amorphous indium-zinc oxide (1:2 In:Zn), Zn atom (bonded to 4 O; 3.69 Å from the defect) at interstitial H (charge -1; as H on metal; nearest metals Zn at 1.8 Å, In at 1.9 Å, In at 2.3 Å, Zn at 2.8 Å and Zn at 3.2 Å) by DFT-r2SCAN (remark: such values missed their lab check; a learned potential made the glass; usually not the lowest form at this charge; includes a lasting rearrangement of the glass) → quadrupole coupling C_Q of ⁶⁷Zn 16.8 MHz, field-gradient asymmetry η 0.87
amorphous In-Zn oxide (In:Zn = 1:5), Zn atom (bonded to 4 O at 1.92 to 2.05 Å), defect-free, quenched sample 5 by HSE06 on r2SCAN geometries (remark: such values missed their lab check; a learned potential made the glass) → quadrupole coupling C_Q of ⁶⁷Zn 17.2 MHz